DFT results

Within r²SCAN, Ge on C's site next to Mg on C's site in C (Fd-3m) (net spin 1 μB at charge +1 and 0 μB at charge 0) (remark: it has rearranged away from the named sites; from an extrapolated curve; such values missed their lab check) is found to have an energy released on relaxing charge state +1 from the equilibrium geometry of charge state 0 to its own of 0.04 eV and a mean number of phonons emitted (Huang–Rhys factor) on relaxing in charge state +1 from the charge 0 geometry of 0.50.
Co on Y's site in cubic Y2O3 (Ia-3) (on the Y site with 6 O neighbours at a mean 2.28 Å, net spin 6 μB at charge +2 and 5 μB at charge +1, in a metastable form at charge +1) was studied in HISS (remark: the same atoms are lower as another defect; the spin is unsure; a lower electronic state was found; such values missed their lab check), where its energy released on relaxing charge state +2 from the equilibrium geometry of charge state +1 to its own equals 1.29 eV, its mean number of phonons emitted (Huang–Rhys factor) on relaxing in charge state +2 from the charge +1 geometry equals 34, its accepting-mode phonon energy ħΩ for charge state +2, along the +2/+1 configuration coordinate equals 33 meV, its energy released on relaxing charge state +1 from the equilibrium geometry of charge state +2 to its own equals 1.38 eV, its mean number of phonons emitted (Huang–Rhys factor) on relaxing in charge state +1 from the charge +2 geometry equals 34 and its accepting-mode phonon energy ħΩ for charge state +1, along the +2/+1 configuration coordinate equals 36 meV.
The Al_Ga–V_N pair in gallium mononitride (net spin moment: 1 μB for charge +2, 0 μB for charge +1) was studied in HSE (remark: one charge is never the lowest (negative U); the pair isn't bound at some charges; such values missed their lab check), where its energy released on relaxing charge state +2 from the equilibrium geometry of charge state +1 to its own equals 0.84 eV, its mean number of phonons emitted (Huang–Rhys factor) on relaxing in charge state +2 from the charge +1 geometry equals 32, its accepting-mode phonon energy ħΩ for charge state +2, along the +2/+1 configuration coordinate equals 23 meV, its energy released on relaxing charge state +1 from the equilibrium geometry of charge state +2 to its own equals 0.97 eV, its mean number of phonons emitted (Huang–Rhys factor) on relaxing in charge state +1 from the charge +2 geometry equals 33 and its accepting-mode phonon energy ħΩ for charge state +1, along the +2/+1 configuration coordinate equals 26 meV.
Within HSE, the B_Si–Mn_i pair in elemental silicon (net spin moment: 5 μB for charge +1, 4 μB for charge 0) (remark: such values missed their lab check) is found to have an energy released on relaxing charge state +1 from the equilibrium geometry of charge state 0 to its own of 0.08 eV, a mean number of phonons emitted (Huang–Rhys factor) on relaxing in charge state +1 from the charge 0 geometry of 2.9, an accepting-mode phonon energy ħΩ for charge state +1, along the +1/0 configuration coordinate of 29 meV, an energy released on relaxing charge state 0 from the equilibrium geometry of charge state +1 to its own of 0.08 eV, a mean number of phonons emitted (Huang–Rhys factor) on relaxing in charge state 0 from the charge +1 geometry of 2.7 and an accepting-mode phonon energy ħΩ for charge state 0, along the +1/0 configuration coordinate of 28 meV.